At the binary-encounter-Bethe (BEB) theory on G0W0 levels//ωB97X-D3(BJ) level, gaseous AsO2(OH) (name: hydroxodioxoarsenic) (remark: not checked against measurements) shows a total electron-impact ionization cross section Q_ion(200 eV) of 6.72 Å², a total electron-impact ionization cross section Q_ion(500 eV) of 4.17 Å² and a total electron-impact ionization cross section Q_ion(1000 eV) of 2.58 Å².